Computed values

α-cristobalite SiO2 cut along the (101) plane and hydroxylated to 4.9 Q³ Si–OH groups per nm², etch step (*O)Si(OH)3 + H2O(g) + NH3(g) → *OH + NH3(g) + Si(OH)4(g) (H2O breaking the last Si-O back bond, with NH3 as the proton's relay; once the site has reacted with 2 H2O), lateral cell size: 1.63 nm²
functional: rev-vdW-DF2//r2SCAN+rVV10
remark: r2SCAN+rVV10 missed its lab check on barriers
activation barrier (from the adsorbed state): 1.08 eV
transition-state energy (relative to the separated reactants): -0.20 eV
reverse barrier (from an intermediate): 0.88 eV
overall barrier (largest rise from any state to a later one, desorption included): 1.90 eV

clean Si(111)-2×2 with adatoms, reaction SiH3Cl(g) → SiH2Cl* + H* (dissociative adsorption; SiH2Cl goes to the Si rest atom and H to the Si adatom) at an adatom and the nearest rest atom (bare Si and bare Si), computational cell spanning 1.54 nm^2
functional: rev-vdW-DF2//r2SCAN+rVV10
remark: r2SCAN+rVV10 missed its lab check on barriers
activation barrier (from the adsorbed state): 0.50 eV
transition-state energy (relative to the separated reactants): 0.11 eV
reverse barrier: 1.94 eV
overall barrier (largest rise from any state to a later one): 0.50 eV